DFT results

formula	system	functional	remark	d<sub>min</sub>(O–Al) [Å]	O-Al bond length (max) [Å]	O–Al bond length to the adsorbate [Å]
hydroxylated α-Al<sub>2</sub>O<sub>3</sub>(0001) surface with 15.3 bridging OH groups per nm²	surface O atom (bonded to 2 Al, and to Al of the adsorbate; level with the adsorbate-free surface's top heavy atom; one of 2 alike) beside the adsorbed product of the step O-H* + O-AlMeCl* → (O)2AlCl* + CH4 (earlier: AlMe2Cl monomer binds at O-H and loses Me as CH4), surface concentration Γ = 0.73 nm⁻²	r2SCAN+rVV10	the product may have lower forms	1.80	1.89	1.71